| compound | symmetry | case | functional | computed smallest valence-to-conduction band gap at the same k-point [eV] |
|---|---|---|---|---|
| monoclinic Pd1 Pt1 S2 Se2 | No. 14 | +1.6% biaxial strain in the (001) plane | DFT-HSE06 | 1.655 |